Calculated properties

vdW-DF2 predicts that a neutral Ge vacancy defect (Va$_{Ge}$) in VWGeSi$_{3}$ [Amm2, #38] (pure-element reservoirs, 36-atom supercell) (remark: doubtful: it includes the strain energy of another functional's geometry) has a formation energy E$_{f}$ of 0.3 eV.

DFT-HSE06 gives the (001) surface of CsYbI3 [Pnma] (16.6 Å film) (remark: 4f levels left out) an IP of 6.9 eV.

When S (Fddd) is measured, the band gap is 2.5 eV. DFT-r2SCAN predicts that sulfur [P3$_{2}$21, #154] has a theoretical maximum bandgap in the neighbourhood of the Fermi energy of 2.421 eV and a theoretical energy gap between occupied and unoccupied states of 2.421 eV.

DFT-r2SCAN predicts that a (10-10)-oriented surface of MgIn$_{2}$P$_{2}$ [P6$_{3}$/mmc, #194] (film 10.2 angstroms in thickness) has a work function φ of 5.0 eV.